{"formula": "CaAlB3O7", "sg": "Cmme, #67", "case": "Zn atom occupying an Al lattice site, 1 out of 4", "xc": "HSE06", "ΔE_sub [eV]": 6.5}
{"formula": "GeSi3C", "sg": "R3m, #160", "case": "Ga atom occupying a Si lattice site (site 3 of 6), 1 out of 18", "xc": "PBEsol", "remark": "doubtful: it relaxed to a cell whose proportions differ from the given one's by over 8%", "ΔE_sub [eV]": 0.5}